DFT results

GeSi2O6 (C2), +1% biaxial strain in the (001) plane / PBE / strain energy Es 0.436 meV per atom / mean biaxial stress (tension positive) 0.777 GPa